crystal & space group & method & result & measured \\
\hline
hexagonal CaNi$_{4}$In$_{6}$ & P$\bar{6}$m2 & r²SCAN & ρ 7.80 g/cm^3; energy above the convex hull of competing phases 97 meV atom⁻¹; E$_{coh}$ per atom 3.42 eV per atom; D(E$_{F}$) 0.38 per eV per atom & - \\
orthorhombic RbLuZnSe$_{3}$ & Cmcm & r2SCAN+rVV10 & ρ 5.70 g/cm^3; energy above the convex hull of competing phases -9 meV atom⁻¹; E$_{coh}$ per atom 4.12 eV per atom & - \\
triclinic Hg$_{5}$O$_{2}$F$_{5}$ & P$\bar{1}$ & r2SCAN+rVV10 & ρ 10.04 g/cm^3; energy above the convex hull of competing phases 67 meV atom⁻¹; E$_{coh}$ per atom 2.32 eV per atom & - \\
MgHgSe2 & I-42d & r2SCAN+rVV10 & ρ 5.79 g/cm^3; energy above the convex hull of competing phases 36 meV atom⁻¹; E$_{coh}$ per atom 2.82 eV per atom & - \\
tetragonal In$_{2}$BiAs & P$\bar{4}$m2 & r2SCAN+rVV10 & ρ 6.51 g/cm^3; energy above the convex hull of competing phases 45 meV atom⁻¹; E$_{coh}$ per atom 2.88 eV per atom; D(E$_{F}$) 0.01 per eV per atom & - \\
kyawthuite (BiSbO$_{4}$) & - & r2SCAN+rVV10 & ρ 8.48 g/cm^3; energy above the convex hull of competing phases -81 meV atom⁻¹; E$_{coh}$ per atom 4.38 eV per atom & - \\
monoclinic Ca$_{5}$Au$_{2}$ & C2/c & r²SCAN & ρ 4.45 g/cm^3; energy above the convex hull of competing phases -5 meV atom⁻¹; E$_{coh}$ per atom 3.04 eV per atom; D(E$_{F}$) 0.76 per eV per atom & - \\
tetragonal AgIn$_{3}$P$_{2}$Se$_{2}$ & P$\bar{4}$m2 & r2SCAN+rVV10 & ρ 5.26 g/cm^3; energy above the convex hull of competing phases 12 meV atom⁻¹; E$_{coh}$ per atom 3.37 eV per atom & - \\
D019 Fe$_{3}$Ge & - & r²SCAN & ρ 8.13 g/cm^3; energy above the convex hull of competing phases 37 meV atom⁻¹; E$_{coh}$ per atom 4.51 eV per atom; D(E$_{F}$) 0.53 per eV per atom & - \\
CsCrO3F & Cc & r²SCAN & ρ 3.57 g/cm^3; energy above the convex hull of competing phases -11 meV atom⁻¹; E$_{coh}$ per atom 4.47 eV per atom & - \\
TaTe2 & P63/mmc & LDA & ρ 9.52 g/cm^3; energy above the convex hull of competing phases 50 meV atom⁻¹; D(E$_{F}$) 1.14 per eV per atom & TaTe2 (C2/m): density = 9.4 g/cm³ \\
cubic In$_{2}$V$_{2}$O$_{7}$ & Fd$\bar{3}$m & r²SCAN & ρ 6.19 g/cm^3; energy above the convex hull of competing phases 87 meV atom⁻¹; E$_{coh}$ per atom 5.29 eV per atom & - \\
cubic FeIr & Pm$\bar{3}$m & r²SCAN & ρ 15.43 g/cm^3; energy above the convex hull of competing phases -58 meV atom⁻¹; E$_{coh}$ per atom 6.08 eV per atom; D(E$_{F}$) 0.24 per eV per atom & - \\
monoclinic CuF$_{2}$ & - & r2SCAN+U & ρ 4.92 g/cm^3; energy above the convex hull of competing phases -239 meV atom⁻¹ & density = 4.85 g/cm³ \\
tetragonal ordered Mg$_{0.6}$Hg$_{0.4}$Se & I$\bar{4}$m2 & r²SCAN & ρ 5.25 g/cm^3; energy above the convex hull of competing phases 14 meV atom⁻¹; E$_{coh}$ per atom 2.85 eV per atom & - \\
cubic Sr$_{3}$Sb$_{4}$O$_{12}$ & Im$\bar{3}$m & r²SCAN & ρ 5.85 g/cm^3; energy above the convex hull of competing phases 151 meV atom⁻¹; E$_{coh}$ per atom 4.68 eV per atom; D(E$_{F}$) 0.07 per eV per atom & - \\
L12 Pt$_{3}$Ag & - & r²SCAN & ρ 18.42 g/cm^3; E$_{coh}$ per atom 4.97 eV per atom; D(E$_{F}$) 0.81 per eV per atom & - \\
monoclinic Sc$_{2}$GeTe$_{4}$ & C2/m & r2SCAN+rVV10 & ρ 5.42 g/cm^3; energy above the convex hull of competing phases 52 meV atom⁻¹; E$_{coh}$ per atom 4.21 eV per atom & - \\
LiTi3Te6 & P-31m & LDA & ρ 6.37 g/cm^3; energy above the convex hull of competing phases 6 meV atom⁻¹; D(E$_{F}$) 0.58 per eV per atom & - \\
tetragonal Sc$_{2}$ZrCd & P4/mmm & r²SCAN & ρ 5.33 g/cm^3; energy above the convex hull of competing phases 10 meV atom⁻¹; E$_{coh}$ per atom 3.87 eV per atom; D(E$_{F}$) 0.99 per eV per atom & - \\
Ir5Sn7 & P-4n2 & r²SCAN & ρ 12.34 g/cm^3; energy above the convex hull of competing phases 144 meV atom⁻¹; E$_{coh}$ per atom 5.00 eV per atom; D(E$_{F}$) 0.67 per eV per atom & - \\
orthorhombic Ca$_{2}$MgBi$_{2}$ & Cmc2$_{1}$ & r²SCAN & ρ 5.48 g/cm^3; energy above the convex hull of competing phases -20 meV atom⁻¹; E$_{coh}$ per atom 2.99 eV per atom & - \\
usovite-type Ba$_{2}$CaCuV$_{2}$F$_{14}$ & - & r2SCAN+U & ρ 4.52 g/cm^3; energy above the convex hull of competing phases -5 meV atom⁻¹ & - \\
GdCdGa & P-62m & r²SCAN & ρ 8.36 g/cm^3; energy above the convex hull of competing phases -13 meV atom⁻¹; E$_{coh}$ per atom 3.21 eV per atom; D(E$_{F}$) 0.12 per eV per atom & - \\